DFT results

InSiTeS2, sheet by PET-OMAD-S (machine-learned potential) (remark: doubtful: the cell and its end members may not have kept one structure) => ΔE_mix vs. isostructural 2D InSiTe₃ and 2D InSiS₃ 10.85 meV atom⁻¹
In₂Si₂Te₅S, nanosheet by vdW-DF3-opt2 (remark: doubtful: it includes the strain energy of another functional's geometry) => ΔE_mix vs. isostructural 2D InSiTe₃ and 2D InSiS₃ 11.14 meV atom⁻¹